crystal & system & method & remark & ΔH(298 K) of reaction [eV] \\
\hline
nickel film growth reaction Ni(CO)4(g) + 4 O3(g) → Ni(s) + 4 CO2(g) + 4 O2(g) & - & CCSD(T) with measured sublimation enthalpies & - & -15.90 \\
reaction Ti(C6H6)2(g) + 2 SiH2I2(g) → TiSi2(s) + C6H6(g) + 3 C2H2(g) + 2 H2(g) + 4 I(g) & - & CCSD(T) with measured sublimation enthalpies and rev-vdW-DF2's formation energy of the solid & - & 11.24 \\
reaction WH2Cp2(g) → W(s) + 5/3 CHCCHCHCCH(g) + 8/3 H2(g) & - & CCSD(T) with measured sublimation enthalpies & - & 6.36 \\
reaction Rh(acac)(cod)(g) + 21/2 O3(g) → Rh(s) + 11 CO2(g) + 2 CO(g) + 19/2 H2O(g) & acac: acetylacetonate, cod: 1,5-cyclooctadiene & ωB97M(2) with measured sublimation enthalpies & the same calculation in ωB97M-V missed its lab check & -86.07 \\
reaction 3/2 [Al(N(CH3)2)3]2(g) + 2 Ni(CO)4(g) → Ni2Al3(s) + 9 CH3NCH2(g) + 8 CO(g) + 9/2 H2(g) & - & ωB97M-V with measured sublimation enthalpies and rev-vdW-DF2's formation energy of the solid & this method missed its lab check & 14.35 \\
the reaction Mo(CH2CHCH2)Cp(CO)2(g) + 23/3 O3(g) → Mo(s) + 10 CO2(g) + 5 H2O(g) & - & CCSD(T) with measured sublimation enthalpies & - & -63.57 \\
the reaction Cu(acac)2(g) + 4 AlCl3(g) → Cu(s) + 4 AlCl(g) + 3 C2H2(g) + 4 CO(g) + 8 HCl(g) & acac: acetylacetonate & ωB97M(2) with measured sublimation enthalpies & the same calculation in ωB97M-V missed its lab check & 23.79 \\